DFT results

- AlB2-type MgB2: DFT-r2SCAN formation energy -0.2 eV per atom [measured: formation enthalpy -0.192 eV/atom (298 K)]
- Nb2Mg2O7 (P-1): DFT-r2SCAN formation energy -3.0 eV per atom
- CrN2 (P-6m2): DFT-r2SCAN formation energy -0.3 eV per atom
- MoSnF5 (C2/c): r2SCAN+U formation energy -2.6 eV per atom